Calculated properties

formula & space group & system & theory & remark & result \\
\hline
MgSbF5 & P2_1/c, #14 & - & HSE & - & theoretical Eg 5.6 eV \\
InAlTeO6 & P-31c, #163 & - & r2SCAN+rVV10 & - & formation energy -2.0 eV per atom \\
Y12AuTa3O28 & P2, #3 & - & r2SCANh & - & formation energy -3.5 eV per atom \\
ScPd2 & P6_222, #180 & - & GGA-PBEsol & - & volume per atom 16 Å³/atom \\
GdCuGe24Si32BP5 & P1 & - & r²SCAN & - & formation energy 0.0 eV per atom \\
TiTa4N5 & R-3m, #166 & - & r²SCAN & the magnetic order is undecided & largest atomic magnetic moment 0.50 μ_B; magnetisation μ0M 0.00 T; magnitude of the spin polarisation P at the Fermi energy 0.00 %; lowest energy among non-FM spin configurations, referenced to FM 0.0 meV per magnetic atom \\
ScPt6Zn & P4/mmm, #123 & - & r²SCAN & - & volume per atom 15 Å³/atom \\
Ti16Ni48C & Fm-3m, #225 & ISPIN = 1 & r²SCAN & - & mass per unit volume 8.09 g/cm3; atomisation energy per atom 5.11 eV per atom; density of states at the Fermi energy 0.628 per eV per atom \\
BiCu2SbSe4 & Pmn2_1, #31 & - & r2SCAN+D4 & - & magnetic moment per atom 0.0 μB per atom \\
Li12UMo5O24 & P1, #1 & - & HSE & - & volume per atom 14 Å³/atom \\
TlPO2F2 & Cmcm, #63 & (100)-oriented surface & r2SCAN+rVV10 & perhaps lowered by a distortion & E_surf 0.3 J/m^2 \\
Li2Ca3Mg2Al2N6 & P21/c & - & an estimate of Ce³⁺'s light (r2SCAN+U ΔSCF and a learned potential's force constants) & - & estimated Ce³⁺ Stokes shift 0.25 eV; estimated spectral width of each of the two luminescence bands of trivalent cerium at room temperature 215 meV \\
Ta3Ga2Si4 & Fddd, #70 & - & r²SCAN & - & volume per atom 15 Å³/atom \\
LiBeVO4 & I-4 & - & r2SCAN+U & - & compression modulus 63 GPa \\
Ti2Ni3Pd3 & P6_3/mmc, #194 & (10-12)-oriented surface, ISPIN = 1 & r²SCAN & - & E_surf 2.2 J/m^2 \\
Ga4Al12GeAs15 & R3m & - & r²SCAN & - & mass per unit volume 4.07 g/cm3; atomisation energy per atom 3.68 eV per atom; density of states at the Fermi energy 0.193 per eV per atom \\